DFT results

| crystal | space group | system | method | remark | result |
|---|---|---|---|---|---|
| L21 ZrCu2In | - | - | HSE06 hybrid DFT | - | density of states within about 0.2 eV of the Fermi level 0.262 states/eV per atom; mean Fermi velocity 8.666 10⁵ m/s |
| ordered Sn0.5Si3.5C | No. 8 | neutral lithium interstitial defect, calculated in a cell of 30 atoms | DFT (PBEsol) | - | density of states within about 0.4 eV of the Fermi level 0.125 states/eV per atom |
| ScPdP | P-62m | (10-10) surface, 5.7 Å film | HISS | doubtful: it includes the strain energy of another functional's geometry | surface energy 1.81 J/m2 |
| (110) L21 TiMn2Al surface | - | 4.2 Å slab | r2SCAN meta-GGA | doubtful | mean distance to the nearest neighbour 2.580 Å; distance between the film's outermost nuclei 2.650 Å; shortest distance between two atoms 2.576 Å |
| Mg6S5Se | C2/m | (010) surface, 16.6 Å film | DFT-LDA | - | calculated smallest direct gap 1.468 eV |
| (100) Ga6Sn surface | No. 125 | 8.6 Å slab | MACE-MPA-0 (machine-learned potential) | - | surface energy 0.47 J/m2 |
| (11-20) KZn4P3 surface | No. 166 | 10.0 Å slab | sX-LDA | - | calculated band gap 1.19 eV |
| Ta2WVS8 | P-6m2 | Bi substituting for Ta, 1 in 6 | TM | doubtful: it includes the strain energy of another functional's geometry | substitution energy 5.12 eV |